According to PBEsol, Zn diffusion along the coincidence interface of Ru(0001) with Si-terminated 3C-SiC(111) (4:3 surface unit cells, twist angle 30°, in-plane strain in SiC of 1.4% and 1.4%) (remark: the same calculation in r2SCAN missed its lab check; an idealized interface) has a Zn_Ru–V_Ru pair migration barrier along [2-1-10] of 1.79 eV, a Zn_Ru–V_Ru pair migration barrier along [01-10] of 1.79 eV, an energy barrier for Zn interstitial or interstitialcy migration along [2-1-10] of 1.06 eV and an energy barrier for Zn interstitial or interstitialcy migration along [01-10] of 1.06 eV.